{"compound": "adsorbed SiH₄ on Ni–Si-terminated NiSi(010) (lattice constants ordered b < a < c)", "method": "rev-vdW-DF2", "remark": "this method missed its lab check on binding energies; some starts fell apart, so it may be short-lived", "Gibbs free energy change on adsorption (harmonic) at 200 °C and 10 Pa [eV]": 0.34, "Gibbs free energy change on adsorption (harmonic) at 300 °C and 10 Pa [eV]": 0.57, "Gibbs free energy change on adsorption (harmonic) at 400 °C and 10 Pa [eV]": 0.81}